Calculated properties

formula & symmetry & case & method & remark & result \\
\hline
ordered MoS₀.₅SeTe₀.₅ & P3m1, #156 & 4 GPa & PBE+D3(BJ) & - & softest optical mode frequency at q = 0 (negative if unstable) 42.76 cm^-1 \\
ordered PbSn₂S₁.₅Se₁.₅ & P2/m, #10 & -1.6% biaxial strain parallel to (001) & MACE-MPA-0 (machine-learned potential) & - & volume 27.0 Å³ per atom \\
CsH₂SbO₄ & P2₁, #4 & -2.25% biaxial strain parallel to (001) & PBE+D3 & - & computed bandgap energy 2.83 eV \\
ordered PbTe₀.₂₅Se₀.₇₅ & Pm-3m, #221 & -1.2% [111] uniaxial strain & GFN1-xTB (tight binding) & - & energy relative to the unstrained structure 0.589 meV per atom; tension-positive uniaxial stress -0.563 GPa \\
HfZr3O8 & I-42m & - & MACE-MPA-0 (machine-learned potential) & - & configurational energy (P-4m2 ordering taken as zero) -0.807 meV per atom \\
Ba₂PbSn₃O₉ & P4/mmm, #123 & - & SCAN & - & computed E_g^dir 2.277 eV \\
Ba₃ZrTi₂O₉ & P4mm, #99 & - & r2SCAN & - & a-axis length 4.081 Å; cell length c 12.19 Å; theoretical density 6.078 g/cm3; average nearest-neighbor distance ⟨d_NN⟩ 2.160 Å \\
GeSSe & - & sheet & PBE & - & softest optical mode frequency at q = 0 (negative if unstable) 126.2 cm^-1 \\
MnCl₂ & P-3m1, #164 & same cell size and shape as NiCl₂ & LDA & - & softest optical mode frequency at q = 0 (negative if unstable) 173.9 cm^-1 \\
In2GaAl2P5 & Cm & - & mBJ & - & directionally averaged hole effective mass (harmonic mean) 0.356 m_0 \\
ordered Cd₀.₅Zn₀.₅SnSb₂ & I-4, #82 & -1% [100] uniaxial strain & MACE-MPA-0 (machine-learned potential) & - & energy relative to the unstrained structure 0.226 meV per atom; tension-positive uniaxial stress -0.208 GPa \\
Ru₃Ir₂Co & C2/m, #12 & -1% biaxial strain parallel to (100) & PBEsol & doubtful & highest spin magnetic moment among all atomic sites 0.122 μ_B \\
Bi2O2Se & I4/mmm & +0.8% biaxial strain in the (001) plane & RPBE & - & computed bandgap energy 0.48 eV \\
NbW₂ & I4/mmm, #139 & +1.6% biaxial strain parallel to (001) & PBE & - & volume 17.0 Å³ per atom \\
Al₂HfCN₂ & I4/mmm, #139 & - & PBEsol & - & formation energy from the elements -1.06 eV/atom \\
Ba₃ZrSn₂O₉ & P4/mmm, #123 & biaxially strained by +2.4% in the (001) plane, cell otherwise fixed & PBE0@PBE & - & computed bandgap energy 3.00 eV \\